Calculated properties

Task: estimate the HSE06@PBE result for the (11-20) surface of Al2GaP2As (space group P3m1) (7.8 Å film).
Answer: theoretical minimum direct band gap 2.157 eV

Q: What does HSE give for YSc₂InN₄ (space group I4̄m2, tetragonal)?
A: The theoretical minimum direct band gap is 1.830 eV.

Measurements on bulk CdSe (hexagonal, P63mc) find a band gap of 1.74 eV.
Q: What does PBE+D3(BJ) give for the (101̄0) facet of wurtzite CdSe (space group P6₃mc, hexagonal) (18.6 Å thick)?
A: The theoretical minimum direct band gap is 1.185 eV.

Task: estimate the GGA-PBE result for a sheet of HfTiS₂Se₂ (space group Pm, monoclinic) (layer number N = 1) (remark: doubtful: the gap is so narrow that the bands may be crossed or inverted).
Answer: theoretical minimum direct band gap 0.143 eV